SOGGA11 run on Sc₂GeS₄ (space group No. 166) (remark: doubtful: it includes the strain energy of another functional's geometry) finished: formation energy = -0.7 eV atom⁻¹
PBEsol run on Ba3Sc4O9 (space group R-3) (remark: doubtful: two programs disagree under PBEsol) finished: electron band mass = 1.64 m0
PBEsol run on BaCdS2O8 (space group R-3) finished: lowest Γ-point phonon frequency excluding acoustic modes (imaginary reported as negative) = 79.13 1/cm, average electronic part of the relative permittivity = 3.017, orientationally averaged refractive index in the long-wavelength limit = 1.737, birefringence (ne − no) = -0.019
PET-OMat-S (machine-learned potential) run on ordered Sn₀.₂Ge₀.₈ (space group No. 74) finished: atomic volume = 26 Å3/atom